DFT results

Formula	System	Theory	Remark	Energy to desorb the etch product [eV]
chlorinated (-111)-oriented slab of monoclinic HfO<sub>2</sub> with 9.2 × 10¹⁴ chlorine atoms per cm²	reaction Hf(SCH3)4* → Hf vacancy + Hf(SCH3)4(g) at a top Hf atom (originally bonded to 4 O and 3 Cl), 1.31 nm² surface cell	RPBE//r²SCAN+rVV10	not checked against measurements; includes the strain of a crowded layer; may include a rearrangement of the surface	-0.48
GaF<sub>3</sub> (amorphous)	reaction Ga(C2H5)* + 2 F* → Ga vacancy + GaF2(C2H5)(g) at a top Ga atom (originally bonded to 5 F), 1.39 nm² surface cell	HSE06-D3(BJ)//r²SCAN+rVV10	not checked against measurements; one site of one small amorphous model	3.05
fluorinated monoclinic ZrO2(-111), with 18.0 F per nm²	reaction Zr(N2H4)2* + 4 F* → Zr vacancy + ZrF4(N2H4)2(g) at a top Zr atom (originally bonded to 6 F; already out on the surface, 6.4 Å from its lattice site), in a rebuilt form of the surface, 1.33 nm² cell	ωB97M-V//r²SCAN+rVV10	not checked against measurements; includes a rearrangement of the surface; the surface has many rebuilt forms, and lower ones may exist; the surface is metastable, as it has a lower form	3.80
sixfold-coordinated site on the α-AlF<sub>3</sub> (01-12) surface	reaction Al(C2H5)2* + F* → Al vacancy + AlF(C2H5)2(g) at a top Al atom (originally bonded to 6 F), 1.92 nm² surface cell	rev-vdW-DF2//r²SCAN+rVV10	not checked against measurements; a state may be metastable	3.28
CuCl(110)	reaction Cu(py)* + Cl* → Cu vacancy + CuCl(py)(g) (py = pyridine) at a top Cu atom (originally bonded to 3 Cl), 1.60 nm² cell	r²SCAN+rVV10	not checked against measurements; the whole slab distorted, so it may not be the real surface	1.92